{"compound": "ordered RuGa0.5Al0.5", "space_group": "P4/mmm", "system": "(110) slab, slab thickness = 8.4 Å", "method": "PBE", "remark": "doubtful: it includes the strain energy of another functional's geometry", "surface energy [J/m²]": 2.00}
{"compound": "GeSi3C3Sn", "space_group": "P3m1", "system": "neutral Si-on-Sn antisite, 32-atom cell, from the pure elements", "method": "SevenNet-l3i5 (machine-learned potential)", "formation energy [eV]": -2.50}
{"compound": "Y2Sc3N5", "space_group": "I4/mmm", "method": "PBEsol", "bulk modulus [GPa]": 189}
{"compound": "BiSb3Se3Te3", "space_group": "Cm", "system": "(010) slab, slab thickness = 8.3 Å", "method": "PBE+D3(BJ)", "calculated band gap [eV]": 0.93}
{"compound": "Co4HfZrSi4", "space_group": "C2/m", "system": "(010) slab, slab thickness = 7.4 Å", "method": "RPBE", "work function [eV]": 4.16}
{"compound": "Mn6SnBi", "space_group": "P-6m2", "system": "neutral Mn monovacancy (V(Mn)) (12-fold site), 24-atom supercell", "method": "PBE", "mean outward shift of the defect site's first shell of neighbours [Å]": 0.020, "largest shift of a host atom [Å]": 0.148}
{"compound": "Pb2Si", "space_group": "Imm2", "system": "(010) surface, 13.9 Å film", "method": "PBE", "remark": "doubtful: the cells may differ in a second way, such as a distortion that only some of them made, so their differences needn't come from the stated change", "density of states within about 0.2 eV of the Fermi level [states/eV per atom]": 0.324}
{"compound": "zinc-blende copper(I) chloride", "space_group": "F-43m", "system": "(110) slab, slab thickness = 7.7 Å", "method": "PBE", "surface energy [J/m²]": -0.02}